First-principles data

At the DFT-r2SCAN level, Cu [Fm-3m] (in shear on (001) along [100], other stresses relaxed) shows a bond length d of the most stretched Cu–Cu pair at a shear strain of 0% of 2.527 Å, a bond length d of the most stretched Cu–Cu pair at a shear strain of 1.4% of 2.546 Å, a bond length d of the most stretched Cu–Cu pair at a shear strain of 3.5% of 2.578 Å, a bond length d of the most stretched Cu–Cu pair at a shear strain of 7% of 2.642 Å, a bond length d of the most stretched Cu–Cu pair at a shear strain of 8.8% of 2.680 Å and a bond length d of the most stretched Cu–Cu pair at a shear strain of 10.5% of 2.723 Å.